Computed values

RhIr2 (space group Immm) | r2SCAN | elastic constant (C11) 661 GPa | elastic constant (C12) 239 GPa | elastic constant (C13) 152 GPa | elastic constant (C22) 574 GPa | elastic constant (C23) 232 GPa | elastic constant (C33) 655 GPa
RbYTe₄ (space group P4/nbm, tetragonal) | r2SCAN+rVV10 | field gradient Vzz (Rb) -1.72 ×10²¹ V/m² | field gradient's asymmetry (Rb) 0.00 | quadrupole coupling size (Rb) 5.55 MHz | highest NQR line (Rb) 2.77 MHz | field gradient Vzz (Y) 1.93 ×10²¹ V/m² | field gradient's asymmetry (Y) 0.00
Na2SrWF8 (space group Pmmm) | r2SCAN+U shifted to the HSE06 gap | refractive index at long wavelengths 1.55 | electronic permittivity 2.39 | refractive index at 589 nm 1.56 | birefringence at long wavelengths 0.024 | birefringence at 589 nm 0.029 | Abbe number 51
WMoTe₄ (space group P-6m2, hexagonal) | r2SCAN+rVV10 shifted to the HSE06 gap | refractive index at 589 nm (across c) 5.04 | refractive index at 589 nm (along c) 3.94